Calculated properties

compound & symmetry & system & theory & remark & result \\
\hline
Sc$_{3}$Si$_{2}$ & P4/mbm, no. 127 & neutral Si vacancy defect (VSi), 30-atom cell, Sc-rich growth conditions & DFT (PBEsol) & - & formation energy E$_{f}$ 0.68 eV \\
CsO$_{3}$ & P2$_{1}$/c, no. 14 & (010) surface, film thickness 9.0 Å & DFT (PBEsol) & doubtful: the cell's symmetry or starting geometry may have kept it from a lower structure & density of electronic states g(E) within roughly 0.2 eV on either side of the Fermi level 0.667 states/eV per atom \\
Pd4Cd4Ag & Imm2 & - & MACE-MPA-0 (machine-learned potential) & - & formation energy per atom -0.28 eV atom⁻¹ \\
VNi$_{7}$ & Fm$\bar{3}$m, no. 225 & neutral vanadium-on-Ni antisite (next to 12 Ni), 32-atom cell, Ni-rich growth conditions & DFT (r2SCAN) & - & formation energy E$_{f}$ -1.12 eV \\
HfTa$_{3}$Nb$_{2}$N$_{6}$ & P3m1, no. 156 & neutral Hf vacancy defect (VHf), 48 atoms/cell & DFT (r2SCAN) & - & mean outward displacement of first-shell atoms from the defect site 0.024 Å; largest atomic shift in the host crystal 0.074 Å \\
NbPt3Al2 & P4/mmm & (110) surface, 8.0 Å film & hybrid DFT (HSE06) & - & density of electronic states g(E) within roughly 0.2 eV on either side of the Fermi level 0.461 states/eV per atom \\
LaYAuZn & P4mm, no. 99 & neutral Y vacancy defect (VY), 32 atoms/cell & hybrid DFT (HSE06) & - & density of electronic states g(E) within roughly 0.4 eV on either side of the Fermi level 0.622 states/eV per atom \\
Co$_{2}$Ni$_{3}$Cu & P$\bar{3}$m1, no. 164 & - & MACE-MPA-0 (machine-learned potential) & - & wavenumber of the lowest-lying optical phonon at the Brillouin zone centre (negative if imaginary) 111.3 cm-1 \\
WMo$_{5}$Al$_{2}$ & P$\bar{4}$m2, no. 115 & neutral Mo vacancy defect (VMo) (site 1 of 2), 32 atoms/cell & DFT (PBEsol) & - & density of electronic states g(E) within roughly 0.4 eV on either side of the Fermi level 0.521 states/eV per atom \\
B2 RuAl & Pm$\bar{3}$m, no. 221 & substitutional Cr impurity at the Al site (CrAl), 1/16 substitution & DFT (PBEsol) & - & density of electronic states g(E) within roughly 0.4 eV on either side of the Fermi level 0.778 states/eV per atom \\
ZrTiMo$_{2}$C$_{4}$ & C2/m, no. 12 & (010) surface, film thickness 7.7 Å & DFT (r2SCAN) & - & density of electronic states g(E) within roughly 0.2 eV on either side of the Fermi level 0.558 states/eV per atom \\
Y$_{8}$CN$_{3}$ & R$\bar{3}$m, no. 166 & substitutional Ta impurity at the Y site (TaY) (next to 3 N), 1/32 substitution & AM05 & doubtful: it includes the strain energy of another functional's geometry & substitutional energy 1.41 eV \\